Calculated properties

RPBE ΔSCF on r2SCAN+rVV10 geometries run on Ir(111) slab with a p(2×2) array of O adatoms in threefold fcc positions (¼ monolayer), I atom (bonded to Si, and to Ir of the surface) of intact adsorbed SiH2I2, θ = 0.98 nm⁻² (remark: not checked against measurements; at best metastable, as a reacted form is lower) finished: I 3d5/2 XPS chemical shift referenced to I bonded to Si in the free SiH2I2 molecule after addition of the adsorbate-free surface's work function = -1.63 eV
PBEsol ΔSCF on r2SCAN+rVV10 geometries run on bare RuAl(110), I atom (bonded to 2 Ru of the surface; one of 3 alike) of reacted SiI4 (split into ISi (on Ru) and 3 × I (on Ru)), coverage 1.00 per nm² (remark: not checked against measurements; other products may be lower) finished: I 3d5/2 XPS chemical shift referenced to I bonded to Si in the free SiI4 molecule after addition of the adsorbate-free surface's work function = -2.04 eV
r2SCAN ΔSCF on r2SCAN+rVV10 geometries run on Cl–Si(100)(2×1) with one Si–Cl bond per dimer atom, I atom (in HfI3; bonded to Hf; one of 3 alike) of reacted HfI4 (split into ClHfI3 (with Cl from the slab, with no bond to the surface) and I (on Si)), θ = 0.85 nm⁻² (remark: not checked against measurements; other products may be lower) finished: I 3d5/2 core-level shift with respect to Hf-bound I in gaseous HfI4 = -0.90 eV, I 3d5/2 binding-energy shift excluding final-state relaxation, relative to I bound to Hf in gaseous HfI4 = 0.05 eV, I 3d5/2 BE shift due to final-state effects, referenced to I bound to Hf in HfI4 vapor = -0.95 eV
RPBE ΔSCF on r2SCAN+rVV10 geometries run on (2×2)-O/Ru(0001) (0.25 ML, hcp hollow), I atom (bonded to Ti, and to Ru of the surface) of intact adsorbed TiI4, θ = 0.99 nm⁻² (remark: not checked against measurements; partly dissociated, with a bond stretched by over 18%; at best metastable, as a reacted form is lower; a bond of the surface opens) finished: core-level I 3d5/2 binding-energy shift (relative to I bonded to Ti in gaseous titanium tetraiodide, after adding the adsorbate-free surface's work function) = -1.64 eV
r2SCAN ΔSCF on r2SCAN+rVV10 geometries run on bare NiAl(110), I atom (bonded to Si; one of 3 alike) of intact adsorbed SiI4, coverage 1.08 per nm² (remark: not checked against measurements; at best metastable, as a reacted form is lower) finished: I 3d5/2 XPS chemical shift referenced to I bonded to Si in the free SiI4 molecule after addition of the adsorbate-free surface's work function = -1.69 eV, initial-state contribution to the I 3d5/2 core-level shift relative to I bonded to Si in gas-phase SiI4, with the work function of the adsorbate-free surface added = 0.54 eV, final-state contribution to the I 3d5/2 core-level shift relative to I bonded to Si in gas-phase SiI4, with the work function of the adsorbate-free surface added = -2.23 eV
PBEsol ΔSCF on r2SCAN+rVV10 geometries run on α-Al2O3 (0001) (hydroxylated, bridging OH: 15.3 nm⁻²), I atom (in HfI3; bonded to Hf; accepting 2 H bonds from O; one of 3 alike) of the adsorbed product of the step O-H* + HfI4 → O-HfI3* + HI, θ = 0.73 nm⁻² (remark: not checked against measurements; the product may have lower forms) finished: I 3d5/2 core-level shift with respect to Hf-bound I in gaseous HfI4 = -2.99 eV
r2SCAN ΔSCF on r2SCAN+rVV10 geometries run on clean Mo(110) surface, I atom (bonded to 3 Mo of the surface) of reacted HI (split into I (on Mo) and H (on Mo)), θ = 0.89 nm⁻² (remark: not checked against measurements; other products may be lower) finished: I 3d5/2 XPS chemical shift referenced to I bonded to H in the free HI molecule after addition of the adsorbate-free surface's work function = -2.75 eV, initial-state contribution to the I 3d5/2 core-level shift relative to I bonded to H in gas-phase HI, with the work function of the adsorbate-free surface added = 0.99 eV, final-state contribution to the I 3d5/2 core-level shift relative to I bonded to H in gas-phase HI, with the work function of the adsorbate-free surface added = -3.74 eV
HSE06 ΔSCF on r2SCAN+rVV10 geometries run on amorphous HfO2 with 6.7 OH per nm², I atom (bonded to Hf; accepting an H bond from O; one of 3 alike) of intact adsorbed HfI4, coverage 0.84 per nm² (remark: not checked against measurements; one small patch, and a learned potential made the glass) finished: I 3d5/2 core-level shift with respect to Hf-bound I in gaseous HfI4 = -2.83 eV
RPBE ΔSCF on r2SCAN+rVV10 geometries run on clean (010) face of orthorhombic NiSi (Pnma, shortest axis b), I atom (in I2Si; bonded to Si, and to Ni of the surface; one of 2 alike) of reacted SiI4 (split into I2Si (on Ni and Si) and 2 × I (on Ni and Si)), θ = 0.89 nm⁻² (remark: not checked against measurements; the thin slab distorts; the surface is metastable, as it has a lower form; other products may be lower) finished: I 3d5/2 XPS chemical shift referenced to I bonded to Si in the free SiI4 molecule after addition of the adsorbate-free surface's work function = -2.21 eV